Calculated properties

We ran PBE+D3(BJ) on a 2D form of platinum diselenide (bilayer, parallel stacking, Se over Pt) and found that its calculated band gap Eg is 0.65 eV. We ran PBE+D3(BJ) on a 2D form of AsSbSe2Te (remark: doubtful) and found that its electron affinity (EA) is 4.63 eV.